{"formula": "C12H12I3N2Sb", "sg": "P-1, #2", "xc": "r2SCAN+rVV10", "EFG Vzz (Sb) [×10²¹ V/m²]": 18.2, "electric field gradient asymmetry η at the antimony nucleus": 0.34, "size of the Sb NMR quadrupolar coupling CQ [MHz]": 239, "highest ν_NQR(Sb) [MHz]": 70.2}